Simulation summary

r2SCAN+rVV10 gives Li2CaSn2Te4 [R-3m] a static permittivity of 42.